Computed values

1. nitrided SiO$_{2}$ layer on (001)-oriented Si, Si atom (bonded to 1 H at 1.50 Å, 1 N at 1.75 Å and 2 Si at 2.33 to 2.35 Å; bonded to the added H; 1.3 Å into the Si from the interface) at a regular Si-Si bond with added H (charge -1; 1.2 Å into the Si from the interface) in a stack: r²SCAN ΔSCF on HSE06 geometries (remark: atoms' shifts narrowly missed their lab check; one small model of the interface; atoms move off their sites; the frozen core made Si's shifts 12% too large in test molecules) change in the same atom's Si 2p binding energy on introducing the defect -0.42 eV